* SrAg2GaSn [I4mm], neutral Va_Sr, supercell size: 25 atoms: PBEsol density of states within about 0.4 eV of the Fermi level 0.455 states/eV per atom
* YLuO3 [R3c]: HSE06 calculated smallest direct gap 6.058 eV